formula & symmetry & functional & spectral extent of optical hyperbolicity [eV] & average interband ε₂ between 800 and 2500 nm \\
\hline
intermetallic In$_{3}$Sn$_{4}$ & I4/mmm & DFT-r2SCAN & 0.00 & 70 \\